DFT results

ZnNi2V2O8 [Cmce]; PBEsol+U (remark: doubtful: it includes the strain energy of another functional's geometry); excess enthalpy over a mechanical mixture of Cmce Zn3V2O8 and Cmce Ni3V2O8 1.029 meV per atom
MgZn3S2Te2 [Amm2]; DFT (r2SCAN); me* 0.18 mₑ
Re2MoS5Te [Cm]; BEEF-vdW; calculated Eg 0.00 eV
TiTa2V3N6 [P3m1], on the lattice of TiTa2Nb3N6; DFT (LDA); DOS within ~0.4 eV of EF 0.426 states/eV per atom; maximum spin magnetic moment on a single atom 0.000 Bohr magnetons
ZrW2B2 [I4/mmm]; DFT (r2SCAN); ρλ along the c-axis 17.32 10⁻¹⁶ Ω m²
In3Ga2As4P [Cm]; DFT (r2SCAN); formation energy per atom -0.40 eV atom⁻¹
CsKS [R-3m], on the lattice of CsKSe; DFT-PBEsol; static εr 8.3
CuAu2Zn3 [P4/mmm]; DFT (LDA); calculated Eg 0.00 eV
TiNbN2 [I41/amd]; DFT (LDA); calculated Eg 0.00 eV
Fe2CoNi3 [P2/m]; PET-OMat-S (machine-learned potential); isotropic shear modulus μ (Hill approximation) 83.82 GPa; Young's modulus (Voigt–Reuss–Hill average) 217.4 GPa; Poisson's ratio (Voigt–Reuss–Hill average) 0.297; longitudinal sound speed in the polycrystalline material 5.788 km s⁻¹; speed of sound (shear waves, polycrystal) 3.112 km s⁻¹; Debye temperature (elastic) 463.9 K
MgZnCdO3 [P1]; DFT (r2SCAN); ρ 5.277 g/cm3; mean nearest-neighbor separation 2.002 angstrom; lattice constant a 5.727 angstrom; unit-cell edge length b 5.768 angstrom; c 5.799 angstrom; average distance between Zn and its 4 nearest neighbours 1.983 angstrom
Sr2HgI4 [R-3m]; DFT (r2SCAN); hole effective mass (harmonic mean over directions) 0.958 mₑ